ThTc3C [Pm-3m], (310) surface by r²SCAN+rVV10 → work function 3.47 eV